Calculated properties

Q: What does DFT-PBE give for hexagonal PbCl4 [P-6m2]?
A: The density is 3.12 g cm⁻³, the signed distance to the hull of all other phases (positive above) is 61 meV atom⁻¹ and the atomization energy per atom is 2.40 eV per atom.